formula	symmetry	system	method	result
In<sub>6</sub>PBi<sub>2</sub>Sb<sub>3</sub>	Cm, no. 8	+2% [001] uniaxial strain	DFT-PBEsol	N(E) within ~0.4 eV of E<sub>F</sub> 0.104 states/eV per atom; energy relative to the unstrained structure 1.831 meV per atom; σ<sub>uniaxial</sub> (tensile > 0) 0.908 GPa
NbVF<sub>6</sub>	I4/mmm, no. 139	-	BEEF-vdW	N(E) within ~0.4 eV of E<sub>F</sub> 0.495 states/eV per atom; largest on-site spin moment 2.398 μ_B
Ba<sub>4</sub>Sn<sub>3</sub>Ge<sub>9</sub>	Cm, no. 8	+0.8% [001] uniaxial strain	HSE03	N(E) within ~0.4 eV of E<sub>F</sub> 0.366 states/eV per atom
4Hb-TaSe2	P63/mmc	-1.2% biaxial strain in the (10-10) plane	r2SCAN+D3(BJ)	N(E) within ~0.4 eV of E<sub>F</sub> 0.525 states/eV per atom; energy relative to the unstrained structure 2.396 meV per atom; average in-plane stress (tensile positive) -1.374 GPa